First-principles data

We ran r²SCAN+rVV10 on the etch step (*O)SiF3 + *Si-F → *O-*Si + SiF4(g) (SiF4 leaving, with a neighbour's F; once the site has reacted with 1 HF) on fluorine-terminated (0001) surface of α-quartz SiO2 (9.7 F atoms per nm²) (1.44 nm² cell) (remark: not checked against measurements; the atom is taken from another neighbour than the equation's) and found that its reaction energy (to the separated products, at the best site found) is 2.21 eV.
When an O atom (bonded to C, and to 2 Hf of the surface) of intact adsorbed hexafluoroacetylacetone (enol) on bare, unpassivated (001) surface of the monoclinic polymorph of HfO2 (coverage 0.95 per nm²) is calculated with r²SCAN ΔSCF on r²SCAN+rVV10 geometries (remark: not checked against measurements; the surface is metastable, as it has a lower form; at best metastable, as a reacted form is lower; a bond of the surface opens), the core-level O 1s binding-energy shift relative to O bonded to C in gaseous Hhfac is -0.94 eV, the initial-state part of the O 1s shift (relative to O bonded to C in gaseous Hhfac) is 0.29 eV and the final-state (screening) contribution to the O 1s core-level binding-energy shift relative to O bonded to C in gaseous Hhfac is -1.23 eV.